DFT results

Formula; Functional; Remark; log10 k_des (s⁻¹) at 200 °C; log10 k_des (s⁻¹) at 300 °C; log10 k_des (s⁻¹) at 400 °C
Al(C2H5)2Cp adsorbed on Al-terminated Al3Ti(110); detailed balance with unit sticking on optB88-vdW//rev-vdW-DF2; the same calculation in rev-vdW-DF2 missed its lab check on binding energies; 7.3; 9.2; 10.5
HN(CH3)2 on the Si-terminated (111) surface of CoSi2; detailed balance with unit sticking on optB88-vdW//rev-vdW-DF2; the same calculation in rev-vdW-DF2 missed its lab check on binding energies; 4.8; 6.8; 8.3
Al(CH3CH(CH2)CH3)2Cp adsorbate on the (110) face of NiAl terminated by aluminum and nickel; detailed balance with unit sticking on optB88-vdW//rev-vdW-DF2; "the same calculation in rev-vdW-DF2 missed its lab check on binding energies; some starts fell apart, so it may be short-lived"; 6.3; 8.5; 10.0
CH3CH(CH3)NCHCHNC(CH2)CH3 adsorbed on Ni-terminated δ-Ni2Si(100) (axes b < a < c); detailed balance with unit sticking on rev-vdW-DF2; this method missed its lab check on binding energies; -11.0; -5.3; -1.4
AlH2I adsorbed on Mo(110); detailed balance with unit sticking on r2SCAN+rVV10//rev-vdW-DF2; "the same calculation in rev-vdW-DF2 missed its lab check on binding energies; a bond is so stretched that an adsorbate may be little more than its pieces"; -26.4; -18.9; -13.7
RuF5* on mixed Ru/Si-terminated RuSi(110) (CsCl structure); detailed balance with unit sticking on optB88-vdW//rev-vdW-DF2; "the same calculation in rev-vdW-DF2 missed its lab check on binding energies; some starts fell apart, so it may be short-lived"; -33.1; -24.5; -18.6
BH2N(C(CH3)(NCH3))(CH3) on Ru(0001); detailed balance with unit sticking on rev-vdW-DF2; this method missed its lab check on binding energies; -16.3; -9.8; -5.3
CH3CCH/TiSi2(021) adsorption system (C49 phase, Si outermost layer, axes ordered a < c < b); detailed balance with unit sticking on rev-vdW-DF2; this method missed its lab check on binding energies; -5.2; -1.2; 1.6
cyclo[C(O)CH2CHCHCHCHCHCH]* on Cu(111); detailed balance with unit sticking on optB88-vdW//rev-vdW-DF2; the same calculation in rev-vdW-DF2 missed its lab check on binding energies; 6.7; 8.7; 10.1
Al(C2H5)Cl2 on Al/Sc-terminated Al3Sc(111); detailed balance with unit sticking on optB88-vdW//rev-vdW-DF2; the same calculation in rev-vdW-DF2 missed its lab check on binding energies; -1.9; 1.4; 3.7
BHF2 on Ir(211); detailed balance with unit sticking on optB88-vdW//rev-vdW-DF2; "the same calculation in rev-vdW-DF2 missed its lab check on binding energies; some starts fell apart, so it may be short-lived"; 12.1; 12.4; 12.6
SiBr3CH3 adsorbate on the silicon-terminated (112) face of tetragonal-phase MoSi2; detailed balance with unit sticking on r2SCAN+rVV10//rev-vdW-DF2; the same calculation in rev-vdW-DF2 missed its lab check on binding energies; 11.6; 12.4; 13.0